Simulation summary

According to r²SCAN ΔSCF on r²SCAN+rVV10 geometries, an Al atom (in AlBr2; bonded to 2 Br, and to 3 O of the surface) of the adsorbed product of the step O-H* + AlBr3 → O-AlBr2* + HBr on hydroxylated α-Al2O3(0001) surface with 15.3 bridging OH groups per nm² (coverage 0.73 per nm²) (remark: its lab check passed, but had no case like this; the product may have lower forms) has a core-level Al 2p3/2 binding-energy shift (relative to the substrate's own line) of 1.12 eV, an initial-state part of the Al 2p3/2 shift (relative to the substrate's own line) of 1.14 eV and a final-state (screening) part of the Al 2p3/2 shift (relative to the substrate's own line) of -0.02 eV.
According to PBEsol ΔSCF on r²SCAN+rVV10 geometries, a surface Al atom (bonded to 3 N; 2.1 Å below the adsorbate-free surface's top heavy atom) beside reacted GaMe3 (split into C2H6Ga (on Al and F) and CH3 (on Al)) on AlN(0001), with three F for every four top Al atoms (coverage 1.00 per nm²) (remark: its lab check passed, but had no case like this; the slab has an unscreened polarization field; the slab's own field lowers the top's lines by roughly 0.55 eV against the substrate's; other products may be lower) has a core-level Al 2p3/2 binding-energy shift (relative to the substrate's own line) of 0.63 eV.